{"formula": "Be2Hg3SSe4", "sg": "R3m", "xc": "BEEF-vdW", "heat of formation [eV per atom]": -0.2}